First-principles data

Zr4S4Te3Se, sheet
functional: PBE
remark: doubtful
electron affinity: 4.88 eV

BiSbTe3 in Cm, sheet, 2 layers
functional: PBE+D3(BJ)
remark: doubtful
electron affinity: 4.04 eV

CdTe, thin film exposing the (110) face, around 12 angstroms thick, outermost tellurium swapped out for selenium
functional: PBEsol
electron affinity: 4.51 eV

InGa5Te6 in Cm, sheet, 1 layer
functional: PBEsol+D3(BJ)
electron affinity: 3.62 eV

orthorhombic In2SeS(100) slab in Pmn21, no. 31, 8.2 Å thick film
functional: PBEsol
electron affinity: 4.46 eV

SnPb3S2Se2, two-dimensional (2D) nanosheet
functional: PBEsol
remark: doubtful
electron affinity: 3.01 eV

BiSb3Se2Te2S2, two-dimensional (2D) nanosheet
functional: HSE06@PBE
electron affinity: 4.30 eV

monoclinic Mo5Se7Te3 in Cm, no. 8, two-dimensional (2D) nanosheet, 2 monolayers
functional: rev-vdW-DF2
remark: doubtful
electron affinity: 4.67 eV

monoclinic HfSSe in Cm, no. 8, two-dimensional (2D) nanosheet, 1L
functional: LDA
electron affinity: 5.33 eV

CSi3 in P3m1, (11-20) surface, 6.8 Å film
functional: optB88-vdW
electron affinity: 4.54 eV

trigonal Sc2InN3(10-10) slab in P-3m1, no. 164, 11.3 Å thick film
functional: r2SCAN
electron affinity: 3.32 eV

InGaN2, thin film exposing the (11-20) face, thickness t ≈ 8 Å (ordered-cell indices)
functional: LDA
electron affinity: 5.01 eV